Calculated properties

LaCu₂O₄ (space group I4₁/a), V_La⁰ defect, supercell size: 28 atoms, reference: pure elements by MACE-MPA-0 (machine-learned potential) → defect formation energy 10.3 eV